Compound  Symmetry  Theory  Result
Ag₂GeTe₃  Cmc2₁  r2SCAN+rVV10  VBM-referenced center of mass of the occupied Te 5s partial DOS -11.43 eV; n(Te 5p) per atom summed over filled states 4.4; VBM-referenced center of mass of the occupied Te 5p partial DOS -2.87 eV
Cl₂SSn₂  P2₁/m  r2SCAN+rVV10  VBM-referenced center of mass of the occupied Cl 3p partial DOS -3.68 eV
Cu₂MgS₂Se₂Si  C2  r2SCAN meta-GGA  VBM-referenced center of mass of the occupied S 3p partial DOS -4.27 eV
AgBr₄HgTl  P2₁/m  r2SCAN+rVV10  VBM-referenced center of mass of the occupied Hg 5d partial DOS -6.16 eV; n(Br 4p) per atom summed over filled states 5.5; VBM-referenced center of mass of the occupied Br 4p partial DOS -1.88 eV
wurtzite-stannite Cu₂HgS₄Si  -  r2SCAN meta-GGA  VBM-referenced center of mass of the occupied S 3p partial DOS -4.21 eV
NbHTeS  R3m  r2SCAN+rVV10  VBM-referenced center of mass of the occupied Te 5p partial DOS -2.60 eV; n(S 3p) per atom summed over filled states 4.4; VBM-referenced center of mass of the occupied S 3p partial DOS -3.00 eV
BrCu₆PS₅  R3c  r2SCAN meta-GGA  VBM-referenced center of mass of the occupied Br 4p partial DOS -3.48 eV
Cl₅CsU  C2/c  r2SCAN+U  VBM-referenced center of mass of the occupied Cl 3p partial DOS -2.27 eV